{"compound": "CdHgTe2", "space_group": "P3m1, #156", "method": "r²SCAN", "atomic volume [Å³/atom]": 35.5}
{"compound": "Fe2MnNi", "space_group": "P4/mmm, #123", "method": "MEAM (force field)", "atomic volume [Å³/atom]": 11.8}
{"compound": "AsGe2P3Zn2", "space_group": "C2, #5", "method": "SevenNet-l3i5 (machine-learned potential)", "atomic volume [Å³/atom]": 21.2}
{"compound": "BaO6PbZr2", "space_group": "P4/mmm, #123", "method": "GGA-PBEsol", "atomic volume [Å³/atom]": 14.4}